According to PBE+D3(BJ), As replacing S (site 1 of 2) in SnSTe in P3m1 (sublattice concentration 1/8) has a cell parameter a of 3.891 Å, a unit-cell parameter c of 11.96 Å, an average distance from the impurity site to the 3 nearest atoms of 2.776 Å and a ΔV/V (per-atom volumes) of -1.355 %.

According to PBE+D3(BJ), N replacing O in montroydite (mercuric oxide) (sublattice concentration 1/16) has a cell parameter a of 6.679 Å, a cell length b of 5.633 Å, a unit-cell parameter c of 3.663 Å, an average distance from the impurity site to the 2 nearest atoms of 2.046 Å and a ΔV/V (per-atom volumes) of 0.164 %.

According to GGA-PBE, InGa3Al2As6 in P3m1 has a cell parameter a of 4.118 Å and a unit-cell parameter c of 20.18 Å.

According to GGA-PBEsol, Zn replacing Al (next to 6 Al, 2 Cu and 4 Ni) in NiCuAl2 in P2/m (sublattice concentration 1/16) has a cell parameter a of 4.279 Å, a cell length b of 2.717 Å, a unit-cell parameter c of 4.655 Å, an average distance from the impurity site to the 12 nearest atoms of 2.618 Å and a ΔV/V (per-atom volumes) of -0.367 %.

At the GGA-PBEsol level, Al replacing Si in Si4Ge3C in P-43m (25% Al-doped) shows a cell parameter a of 5.261 Å, a d_avg (doped site to nearest atom) of 2.036 Å and a ΔV/V (per-atom volumes) of 1.411 %.

At the r²SCAN level, Bi replacing Ge (site 1 of 3) in PdPtGe in P1 (sublattice concentration 1/9) shows a cell parameter a of 3.628 Å, a cell length b of 6.691 Å, a unit-cell parameter c of 6.721 Å, an average distance from the impurity site to the 9 nearest atoms of 2.804 Å and a ΔV/V (per-atom volumes) of 2.749 %.

At the GGA-PBE level, Au substituting for Pt in K2PtC2 in P-3m1 (under +2% of biaxial strain in the (0001) plane, 16.7% Au) shows a cell parameter a of 5.292 Å, a unit-cell parameter c of 5.234 Å, an average distance from the impurity site to the 2 nearest atoms of 1.992 Å and a ΔV/V (per-atom volumes) of 0.339 %.

At the GGA-PBEsol level, Hf2ZrC3 in P-3m1 shows a cell parameter a of 3.276 Å, a unit-cell parameter c of 8.024 Å, a calculated density of 10.78 g cm⁻³, a mean distance to the closest neighbouring atom of 2.314 Å and a min. internuclear distance of 2.311 Å.